Computed values

ordered Hf₀.₅Zr₀.₅, (112̄0) slab, thickness t ≈ 8 Å by PBEsol → lattice parameter along the a axis 5.054 Å, b-axis lattice constant 5.494 Å, avg. NN distance r_NN 2.992 Å, thickness t measured between outermost atomic centres 6.087 Å
Pt₃Se₄Te₂ (P3m1, No. 156) by PBE+D3(BJ) → lattice parameter along the a axis 3.874 Å, unit cell dimension c 14.56 Å, theoretical density 10.15 g cm⁻³, avg. NN distance r_NN 2.581 Å, average interlayer spacing 14.56 Å
Ge6SiC (P3m1), P substituting for Ge (site 5 of 6), 1 in 24 by PBE → lattice parameter along the a axis 3.855 Å, unit cell dimension c 12.65 Å, average nearest-neighbor distance at the 4-coordinate dopant site 2.397 Å, per-atom volume change ΔV/V_0 -0.545 %
tungsten sulfoselenide (P6̄m2, No. 187), substitutional P on the S site (PS) (site 2 of 2), 1-in-12 replacement by PBE+D3(BJ) → lattice parameter along the a axis 3.221 Å, unit cell dimension c 24.73 Å, average nearest-neighbor distance at the 3-coordinate dopant site 2.436 Å, per-atom volume change ΔV/V_0 -0.449 %